First-principles data

When Ta substituting for Pt in A15 Nb3Pt (Pm-3n) (1 in 8) is calculated with DFT (LDA), the density of states within about 0.4 eV of the Fermi level is 1.021 states/eV per atom.
We ran PET-OMat-S (machine-learned potential) on Li6P2Te7Se (Pm) and found that its elastic Debye temperature is 149.6 K.
We ran DFT-PBEsol on Sc2Ag2Al(100) surface (Cmmm) (8.8 Å slab) and found that its density of states within about 0.2 eV of the Fermi level is 0.985 states/eV per atom.
We ran N12 on Pt at the Pd position (PtPd) (site 1 of 3) in Pd3Ni (C2/m) (1/24 substitution) (remark: doubtful: it includes the strain energy of another functional's geometry) and found that its substitution energy is -0.18 eV.
When Sc2HfB6(10-10) surface (P6/mmm) (14.1 Å slab) is calculated with DFT-PBEsol, the density of states within about 0.2 eV of the Fermi level is 0.291 states/eV per atom.
We ran DFT-PBEsol on K2NaNbSe4(100) surface (I-42m) (4.0 Å slab) and found that its surface energy is 0.21 J/m².
We ran DFT-PBEsol on a neutral vacant vanadium site (Va_V) (site 2 of 2) in V3MnO8 (C2) (relative to the pure elements, supercell of 24 atoms) (remark: not the ground state; doubtful) and found that its formation energy is 6.61 eV.
In experiments on bulk CdO (Fm-3m), the optical gap is 2.1 eV (mostly optical gaps, may exceed electronic gap). We ran DFT-PBEsol on the (100) surface of CdO (I4/m) (9.0 Å film) and found that its calculated band gap is 0.21 eV.
We ran HSEsol on TaSnPtS6 (Cm) and found that its calculated band gap is 0.00 eV.
We ran DFT-PBEsol on a neutral vacant S site (VS) in ordered Mg0.5Zn0.5S (P-4m2) (biaxially strained by +1.5% in the (001) plane, cell of 32 atoms) and found that its mean outward shift of the defect site's first shell of neighbours is -0.191 Å and its largest shift of a host atom is 0.537 Å.
We ran PET-MAD-S 1.6 (machine-learned potential) on ordered ZnSe0.2Te0.8(100) surface (I-4m2) (8.5 Å slab) and found that its surface energy is 0.35 J/m².
We ran PET-OMat-S (machine-learned potential) on a neutral Ir-on-Fe antisite defect (IrFe) in TiMnFe2Ir2Al2 (P-4m2) (relative to the pure elements, supercell of 32 atoms) and found that its formation energy is -0.81 eV.
When La2IrRh2Hg (C2/m) is calculated with optB88-vdW (remark: doubtful: it includes the strain energy of another functional's geometry), the formation energy is -0.69 eV per atom.
When Mg2CdS2Se(010) surface (Cmc21) (3.6 Å slab) is calculated with DFT (LDA), the ionization potential is 6.38 eV.
We ran DFT-r2SCAN on Ti3In2Se6(010) surface (C2/m) (5.3 Å slab) and found that its surface energy is 0.56 J/m².
We ran DFT-HSE06 on a (11-20)-oriented film of BaLa3 (roughly 11 Å in thickness, outermost Ba sites occupied by Sr) and found that its work function is 2.76 eV.